GeSe, sheet by GGA-PBE -> ionization energy 4.54 eV
In2SbF, 2D sheet by vdW-DF-C09 (remark: doubtful) -> ionization energy 3.90 eV
Ga2TeSe, sheet, -1% uniaxial strain along a shortest lattice vector by HSE06@PBE (remark: doubtful) -> ionization energy 5.84 eV
GeSb2Te4, 2D sheet by PW91 (remark: doubtful) -> ionization energy 4.65 eV
ordered MoTe1.5S0.5, 2D sheet, biaxially strained in plane by +1.2% by HSE06@PBE (remark: doubtful) -> ionization energy 4.91 eV
ZrHf2S2Se4, 2D sheet, uniaxial strain εyy = +0.75%, y in-plane and ⊥ shortest lattice vector by DFT-LDA (remark: doubtful) -> ionization energy 5.94 eV
ScBiSe2Te, 2D sheet by revPBE -> ionization energy 5.75 eV
CdCl2, 2D sheet by GGA-PBEsol -> ionization energy 7.90 eV
ZrSSe, 2D sheet by r²SCAN -> ionization energy 6.30 eV
ordered SnS0.5Se0.5, 2D sheet by WC (remark: doubtful) -> ionization energy 4.42 eV
ordered W0.5Mo0.5Se2, 2D sheet by GGA-PBE -> ionization energy 5.22 eV
InGaTe2, sheet by HSE06@PBE (remark: doubtful) -> ionization energy 5.61 eV